Calculated properties

Q: What does HSE06 hybrid DFT give for a neutral Se monovacancy ($\mathrm{V_{Se}}$) (next to 4 Hg) in Zn$_3$Hg$_3$S$_4$Se$_2$ (Cm, #8) (36-atom cell, from the pure elements) (remark: doubtful: it includes the strain energy of another functional's geometry)?
A: The defect formation enthalpy ΔH$_f$ is 0.88 eV.

Task: estimate the HSE06 hybrid DFT result for a neutral vanadium monovacancy ($\mathrm{v_{V}}$) in VHf$_2$N$_3$ (P$\bar{3}$m1, #164) (24-atom cell, from the pure elements) (remark: doubtful: it includes the strain energy of another functional's geometry).
Answer: defect formation enthalpy ΔH$_f$ -1.86 eV